Simulation summary

Q: What does r2SCAN give for an O vacancy plus added H and F near the interface between amorphous Al$_2$O$_3$ and the amorphous InGaZnO$_4$ beneath it (distance from interface 1 into the amorphous Al$_2$O$_3$: 1.2 Å) (remark: one site in one model; includes a wider rearrangement of the stack; a lower structure may be missing; not checked against measurements)?
A: The passivation energy relative to H$_2$ and F$_2$ molecular reservoirs (negative = exothermic), E$_F$ at midgap of amorphous InGaZnO$_4$ is -4.16 eV and the passivation reaction energy (negative if exothermic) from HF (Fermi level at mid-gap of amorphous InGaZnO4) is -1.34 eV.

Q: What does r2SCAN give for an O vacancy with added H and F near the interface of amorphous SiO2 on amorphous InGaZnO4 (model 2) (2.3 Å into the amorphous InGaZnO4 from interface 1) (remark: one site in one model; the defect moves or rebonds away from this site; an unsure charge correction; a lower structure may be missing; not checked against measurements)?
A: The passivation energy relative to H$_2$ and F$_2$ molecular reservoirs (negative = exothermic), E$_F$ at midgap of amorphous InGaZnO$_4$ is -3.58 eV and the passivation reaction energy (negative if exothermic) from HF (Fermi level at mid-gap of amorphous InGaZnO4) is -0.76 eV.